Calculations on an O atom (bonded to 3 In and 1 Ga at 1.87 to 2.32 Å) in amorphous InGaZnO4 (cooled at 270 K/ps) (defect-free, quenched sample 8) with DFT-r2SCAN (remark: such values missed their lab check; a learned potential made the glass) yield a quadrupole coupling C_Q of ¹⁷O of -2.72 MHz and a field-gradient asymmetry η of 0.28.